[LC-ωPBE-D3(BJ)/SMD//B3LYP-D4 with no outer waters and a literature proton hydration energy] the aqueous equilibrium [Ru(OH)3(H2O)3]⁺ ⇌ [Ru(OH)4(H2O)2] + H⁺ (remark: the same calculation in ωB97M-V/SMD missed its lab check; the method's mean absolute error on like measurements is 4.1 log units): pK_a at 25 °C = 2.9